gas-phase dissociative ionization e⁻ + Ti(NH2)(NMe2) → Ti(NH2)⁺ + NMe2 + 2 e⁻ by CCSD(T)//ωB97X-D3(BJ) (remark: not checked against measurements; a structure keeps a stray imaginary mode) -> thermodynamic threshold energy at 0 K 10.10 eV
the gas-phase dissociative electron attachment e⁻ + InEt2 → InEt⁻ + C2H5 by CCSD(T)//ωB97X-D3(BJ) (remark: not checked against measurements) -> thermodynamic threshold energy at 0 K 0.68 eV
appearance of F⁺ from gaseous RuFCl₃ under electron impact (co-products: RuCl₃ + 2 e⁻) by B2GP-PLYP-D3(BJ)//ωB97X-D3(BJ) (remark: not checked against measurements; a ground state's spin is unsure) -> thermodynamic threshold energy at 0 K 20.66 eV
electron-impact ion-pair formation from gas-phase RhO₃ giving RhO₂⁺ and O⁻ by CCSD(T)//ωB97X-D3(BJ) (remark: not checked against measurements) -> thermodynamic threshold energy at 0 K 11.63 eV
gas-phase EI fragmentation TaOBr₂ + e⁻ → [TaBr₂]⁺ + O + 2e⁻ by B2GP-PLYP-D3(BJ)//ωB97X-D3(BJ) (remark: not checked against measurements) -> thermodynamic threshold energy at 0 K 15.80 eV
appearance of O⁺ from gaseous Si(O)H(OH) under electron impact (co-products: SiH(OH) + 2 e⁻) by CCSD(T)//ωB97X-D3(BJ) (remark: not checked against measurements) -> thermodynamic threshold energy at 0 K 19.77 eV
dissociation of an isolated GaFBr₂ molecule into GaFBr and Br⁻ upon capture of a free electron by CCSD(T)//ωB97X-D3(BJ) (remark: not checked against measurements) -> thermodynamic threshold energy at 0 K 0.29 eV
gas-phase dissociative electron attachment e⁻ + MoCl(NCMe) → Mo(NCMe) + Cl⁻, NCMe: acetonitrile by r2SCAN-D4//ωB97X-D3(BJ) (remark: not checked against measurements; a ground state's spin is unsure) -> thermodynamic threshold energy at 0 K 0.94 eV
gas-phase dissociative electron attachment e⁻ + toluene → C7H7 (SMILES Cc1[c]cccc1) + H⁻ by ωB97M-V//ωB97X-D3(BJ) (remark: not checked against measurements) -> thermodynamic threshold energy at 0 K 4.06 eV
gas-phase EI fragmentation FeI₂(CO)₄ + e⁻ → [FeI(CO)₄]⁺ + I + 2e⁻ by ωB97M-V//ωB97X-D3(BJ) (remark: not checked against measurements; includes a large, rough spin-orbit shift) -> thermodynamic threshold energy at 0 K 9.60 eV
appearance of I⁺ from gaseous IrI(CO)₃ under electron impact (co-products: Ir(CO)₃ + 2 e⁻) by CCSD(T)//ωB97X-D3(BJ) (remark: not checked against measurements; includes a large, rough spin-orbit shift) -> thermodynamic threshold energy at 0 K 13.27 eV
dissociation of an isolated WCl₂(OH) molecule into WCl(OH) and Cl⁻ upon capture of a free electron by CCSD(T)//ωB97X-D3(BJ) (remark: not checked against measurements; a ground state's spin is unsure) -> thermodynamic threshold energy at 0 K 0.67 eV
gas-phase dissociative electron attachment e⁻ + Al(NMe2)2 → Al(NMe2) + NMe2⁻ by PBE0-D3(BJ)//ωB97X-D3(BJ) (remark: not checked against measurements) -> thermodynamic threshold energy at 0 K 1.57 eV
the gas-phase ion-pair formation e⁻ + InOCl → InO⁺ (as loosely held pieces) + Cl⁻ + e⁻ by r2SCAN-D4//ωB97X-D3(BJ) (remark: not checked against measurements) -> thermodynamic threshold energy at 0 K 8.88 eV
gas-phase ion-pair formation e⁻ + ZnCl2(NHMe2) → ZnCl(NHMe2)⁺ + Cl⁻ + e⁻ by B2GP-PLYP-D3(BJ)//ωB97X-D3(BJ) (remark: not checked against measurements) -> thermodynamic threshold energy at 0 K 6.91 eV
appearance of Cl⁺ from gaseous ZnCl₂(PH₃) under electron impact (co-products: ZnCl(PH₃) + 2 e⁻) by ωB97M-V//ωB97X-D3(BJ) (remark: not checked against measurements) -> thermodynamic threshold energy at 0 K 17.54 eV